[r2SCAN] amorphous Zr54Nb46 (remark: a learned potential made the glass; some cells are partly ordered; this method failed its lab check): κ_total(600 K) = 12.5 W m⁻¹ K⁻¹
[HSE06] amorphous Al2O3, Co on Al's site, mean over sites (remark: this method missed its lab check; a learned potential made the glass): +1 → 0 charge transition level above the valence band top, atoms fixed in the relaxed structure of charge state +1 = 2.05 eV, vertical trap depth below the conduction band edge for q = +1 → 0 = 3.43 eV, 0 → -1 charge transition level above the valence band top, atoms fixed in the relaxed structure of charge state 0 = 3.55 eV, vertical trap depth below the conduction band edge for q = 0 → -1 = 1.91 eV, -1 → 0 charge transition level above the valence band top, atoms fixed in the relaxed structure of charge state -1 = 0.78 eV, vertical trap depth below the conduction band edge for q = -1 → 0 = 4.69 eV
[r2SCAN with HSE06's shift] a-GeSe (atomic ratio Ge:Se = 36:64) (remark: a learned potential made the glass; this method failed a lab check: Tauc gap, between like materials): computed optical band gap (Tauc) = 1.451 eV
[r2SCAN+D3] amorphous Ga12Ge7Te81 (remark: a learned potential made the glass): form. energy = -0.023 eV atom⁻¹